DFT results

When C10H10V (P21/c) is calculated with HSE06 hybrid DFT, the calculated smallest direct gap is 3.81 eV.

When tetragonal Al4Co5V (P4/mmm) is calculated with r2SCAN meta-GGA, the density of states at the Fermi energy is 0.46 per eV per atom.

When orthorhombic Al2SrBa2Si2 (Immm) is calculated with r2SCAN meta-GGA, the Sr quadrupolar coupling magnitude is 18.9 MHz, the maximum strontium nuclear quadrupole resonance (NQR) frequency is 2.89 MHz, the EFG tensor eigenvalue Vzz for Al is 1.54 ×10²¹ V/m², the electric field gradient asymmetry η at the aluminum nucleus is 0.83, the Al quadrupolar coupling magnitude is 5.46 MHz and the maximum aluminum nuclear quadrupole resonance (NQR) frequency is 1.48 MHz.

When monoclinic PaTl2NaBr8 (P2/m) is calculated with r2SCAN + SOC, the valence-band spin-splitting energy is 0.00 meV, the α (VB spin splitting) is 0.00 eV Å, the conduction-band spin splitting is 0.00 meV and the linear spin-splitting coefficient of the conduction band is 0.00 eV Å.